Calculated properties

r2SCAN+rVV10 predicts that Ba2Sb2Zn in Ibam, orthorhombic has a density ρ of 5.46 g/cc, a signed distance to the hull of all other phases (positive above) of -58 meV/atom and a cohesive energy (E_coh) of 3.42 eV atom⁻¹.
r2SCAN+U predicts that O5RuV in C2/c, monoclinic has a density ρ of 4.15 g/cc and a signed distance to the hull of all other phases (positive above) of 27 meV/atom.